Computed values

Calculations on Mg2Sn2P3Sb in C2, #5 with DFT-PBEsol yield a cell volume per atom of 26.9 A^3/atom.